DFT results

- Si(100)-(2×1), with one H on each dimer atom, inhibitor layer of aniline (bound by aniline → C6H6N* + H*, opening a bond of the surface), 1.18 nm² cell, 0.8 molecules per nm²: r2SCAN+rVV10 (remark: this layer may not form) highest occupied state of the slab referenced to the vacuum level -5.15 eV, slab CBM vs. vacuum -3.45 eV
- amorphous SiO2 with a surface OH density of 4.1 nm⁻², etch step (*O)Si(OH)3 + HF(g) → *OH + SiF(OH)3(g) (HF breaking the last Si-O back bond; once the site has reacted with 2 H2O), scission of the 1.63 Å bond at the Si with starting Si-O bonds of 1.61, 1.61, 1.63 and 1.65 Å, in-plane cell area 1.45 nm²: r2SCAN+rVV10 (remark: one patch of a glass that a learned potential made; one site of one small amorphous model; the surface is metastable, as it has a lower form) highest occupied level of the slab relative to the vacuum level before reaction -8.03 eV, E_LUMO (slab, before reaction, vs. vacuum) -1.81 eV, highest occupied orbital energy ε_HOMO of the slab relative to E_vac (post-step, any volatile product removed) -7.97 eV, E_LUMO of the reacted slab (E_vac = 0, any gas product removed) -1.53 eV